At the RPBE level, C interstitial at the Σ27 boundary joining (1 -4 1) and (-11 -4 5) planes of two bcc W grains, asymmetric, misorientation 35.4° (site ranked 3 of 77 from the most stable by a learned potential, 0.78 solute atoms per nm²) (remark: not checked against measurements; the solute changed the boundary's structure) shows a segregation energy, E_seg = E(segregated) − E(most stable site in bulk W) of -2.46 eV.